Computed values

Within DFT (r2SCAN), the (11-20) surface of SrNiCuSi [P-6m2] (6.1 Å film) is found to have a work function of 3.3 eV.

A (10-11) slab of CoPt₄ (around 7 Å thick, {733} surface in the parent cubic setting, substitutional Ni on the outermost Pt sites) was studied in hybrid DFT (HSE06), where its calculated band-gap energy equals 0.0 eV.

HfSnS₃Se(110) surface [Imm2] (film thickness 5.2 Å) was studied in DFT (PBEsol), where its ionization potential equals 5.8 eV.

Within hybrid DFT (HSE06), Pd₅AgSn₃(10-10) surface [P6₃/mcm] (film thickness 13.7 Å) (remark: doubtful) is found to have a DOS near EF (about ±0.2 eV) of 0.295 states/eV per atom.

Within DFT (r2SCAN), ScRuNiSi₂(100) surface [I-4m2] (film thickness 11.5 Å) is found to have a DOS near EF (about ±0.2 eV) of 0.473 states/eV per atom.

SrTeF₆(100) surface [C2/m] (film thickness 13.4 Å) was studied in DFT (r2SCAN), where its ionization potential equals 7.2 eV.

The point defect Cd_Ga (site 1 of 2) in MgScGa₆ [P4/mmm] (1 out of 24) was studied in DFT (r2SCAN), where its cell length a equals 5.865 Å, its cell parameter along the c axis equals 4.059 Å, its average of the 12 shortest interatomic distances from the doping site equals 2.949 Å and its atomic volume change ΔΩ/Ω0 equals 1.038 %.

Within HSE06+D3, a sheet of BiSb3S2Te4 [Pm] (2 layers) (remark: doubtful) is found to have an ionization potential of 5.0 eV.